Simulation summary

Compound	Symmetry	Case	Functional	Remark	Result
L12 AgCu3	Pm-3m	neutral Ag vacancy, 32-atom cell	r2SCAN+rVV10	-	density of states within about 0.4 eV of the Fermi energy 0.301 states/eV per atom
RhCu2In	I-4m2	(100) surface, 3.9 Å film	r2SCAN+SOC	-	vacuum work function 4.4 eV
Mg2 Sr1 Zn2 (100)	I4/mmm	13.3-Å-thick slab	r2SCAN	-	computed Eg 0.0 eV
In2 La2 Ni1 Pt3 (112̄0)	P3m1	6.9-Å-thick slab	HSE06	-	density of states within about 0.2 eV of the Fermi energy 0.411 states/eV per atom
WCo5	P-62m	V substituting for W, 1 in 6	PBEsol	doubtful	unit cell dimension a 4.343 Å; unit-cell parameter c 3.980 Å; average nearest-neighbor distance at the 12-coordinate dopant site 2.486 Å; relative change in volume per atom -0.672 %
Al3 Cu1 Y2 (101̄0)	P6₃/mmc	4.8-Å-thick slab	HSE06	-	computed Eg 0.0 eV
Co3 Ni1 O8	R3̄m	free-standing 2D crystal, 1L	HSE06	doubtful: it includes the strain energy of another functional's geometry	formation enthalpy -0.8 eV per atom
Ti5C3P2	R-3m	-	r2SCAN	-	density of states within about 0.4 eV of the Fermi energy 0.397 states/eV per atom
Pt4 Ti1 (001)	Imma	14.0-Å-thick slab	HISS	-	density of states within about 0.2 eV of the Fermi energy 0.486 states/eV per atom
ordered Ga₀.₆Al₀.₄P₀.₈Sb₀.₂ (100)	Imm2	7.9-Å-thick slab	HSE06	-	CBM depth below vacuum 4.0 eV
ordered Mg₀.₂Zn₀.₈S₀.₈Te₀.₂ (112̄0)	R3m	7.9-Å-thick slab	LDA	doubtful: it includes the strain energy of another functional's geometry	specific surface energy 0.5 J/m^2
Ag1 O2 Rb1	Cmcm	N at the O position (N_O), 1 of 16 replaced	HSE06	-	computed maximum gap around the Fermi energy 2.856 eV; computed energy gap between occupied and unoccupied states 2.856 eV; net magnetic moment of the simulation cell (spin only) 1 μB; max. atomic spin moment ms 0.824 μB